{"compound": "clean (100) surface of TiN", "system": "surface Ti atom (bonded to 5 N, and to O of the adsorbate; 0.2 Å above the adsorbate-free surface's top heavy atom; one of 2 alike) beside reacted H2O2 (split into 2 × OH (on Ti)), adsorbate coverage of 0.86 per nm²", "method": "r2SCAN+rVV10", "remark": "other products may be lower", "smallest bond length d(Ti–N) [Å]": 2.13, "maximum bond distance r_max(Ti–N) [Å]": 2.34, "length of the Ti-O bond to the adsorbed species [Å]": 1.82}